Q: What does DD-RSH-CAM give for Cs4BiAsO5 (Cm)?
A: The computed band gap is 4.96 eV.